Computed values

compound, space group, functional, total magnetic moment per atom [μ_B/atom]
Na2ZnIn2S5, P-1, r2SCAN+rVV10, 0.00
KI3, C2/m, DFT (PBE), 0.00